Computed values

With r²SCAN, we obtain for orthorhombic Ti4Si (space group Ibam, orthorhombic) a ρ of 4.47 g/cm3, a decomposition energy (negative if stable) of 100 meV atom⁻¹, an atomisation energy per atom of 5.01 eV atom⁻¹ and a N(EF) of 0.78 per eV per atom.
Calculations on Ti3CrCo4Si4 (space group Pm) with GGA-PBEsol yield a ρ of 6.13 g/cm3, a decomposition energy (negative if stable) of 26 meV atom⁻¹ and a N(EF) of 0.74 per eV per atom.